{"formula": "wurtzite aluminium nitride", "sg": "No. 186", "case": "Ti replacing Al, charge 0, spin 1/2, about Cs symmetry, nucleus: Al with 4 N at 1.88 to 1.90 Å, 3.03 Å from the atom with the most spin, mean of 2 alike", "xc": "r²SCAN on HSE06 geometries", "remark": "the isotropic part lacks core polarization", "a_iso(²⁷Al) [MHz]": 18.4, "²⁷Al anisotropic hyperfine constant b (A∥ = a + 2b) [MHz]": 0.75}
{"formula": "alpha-aluminium oxide", "case": "complex of Ge replacing Al and Ca replacing Al, charge +2, spin 1, about C1 symmetry, nucleus: Al with 6 O at 1.80 to 2.19 Å, 2.19 Å from the atom with the most spin", "xc": "HSE06", "remark": "the isotropic part lacks core polarization", "a_iso(²⁷Al) [MHz]": -11.4, "²⁷Al anisotropic hyperfine constant b (A∥ = a + 2b) [MHz]": 0.26}
{"formula": "hexagonal lanthanum(III) oxide", "sg": "No. 164", "case": "complex of N replacing O and Al replacing La, charge +2, spin 1/2, on the O site with 4 La at a mean 2.39 Å, about C1 symmetry, nucleus: Al with 3 O at 1.78 Å and 1 N at 1.94 Å, part of the defect, 1.94 Å from the atom with the most spin", "xc": "r²SCAN on HSE06 geometries", "remark": "the isotropic part lacks core polarization", "a_iso(²⁷Al) [MHz]": -26.9, "²⁷Al anisotropic hyperfine constant b (A∥ = a + 2b) [MHz]": 1.40}
{"formula": "ordered Hf0.5Zr0.5O2", "sg": "No. 7", "case": "complex of Y replacing Hf and Al replacing Hf, polar orthorhombic phase, Hf and Zr in alternate (001) planes, charge -1, spin 1/2, about C1 symmetry, nucleus: Al with 6 O at 1.90 to 2.01 Å, part of the defect, 1.9 Å from the atom with the most spin", "xc": "HSE06", "remark": "this charge is never the stable one; the isotropic part lacks core polarization", "a_iso(²⁷Al) [MHz]": -30.2, "²⁷Al anisotropic hyperfine constant b (A∥ = a + 2b) [MHz]": 0.95}
{"formula": "HfO2", "sg": "Pca21", "case": "Al on Hf's site next to Ta on Hf's site, charge +1, spin 1/2, about C1 symmetry, nucleus: Al with 6 O at 1.91 to 1.99 Å, part of the defect, 1.95 Å from the atom with the most spin", "xc": "PBEsol on HSE06 geometries", "remark": "the electron may be partly the host's own; the isotropic part lacks core polarization", "a_iso(²⁷Al) [MHz]": -22.6, "²⁷Al anisotropic hyperfine constant b (A∥ = a + 2b) [MHz]": 0.66}
{"formula": "cubic yttrium(III) oxide", "case": "complex of Ge replacing Y and Al replacing Y, charge 0, spin 1/2, on the Y site with 6 O at a mean 2.28 Å and the Y site with 6 O at a mean 2.28 Å, about C1 symmetry, nucleus: Al with 4 O at 1.82 to 1.89 Å, part of the defect, 3.87 Å from the atom with the most spin", "xc": "HSE06", "remark": "this charge is never the stable one; the isotropic part lacks core polarization", "a_iso(²⁷Al) [MHz]": 0.09, "²⁷Al anisotropic hyperfine constant b (A∥ = a + 2b) [MHz]": -0.24}
{"formula": "h-boron nitride", "case": "complex of antisite B on the N sublattice and Al replacing B, at the measured lattice, charge +3, spin 1/2, about Cs symmetry, nucleus: Al with 3 N at 1.98 to 1.99 Å and 1 B at 2.13 Å, part of the defect, 2.13 Å from the atom with the most spin", "xc": "r²SCAN on HSE06 geometries", "remark": "the isotropic part lacks core polarization", "a_iso(²⁷Al) [MHz]": 180, "²⁷Al anisotropic hyperfine constant b (A∥ = a + 2b) [MHz]": 6.24}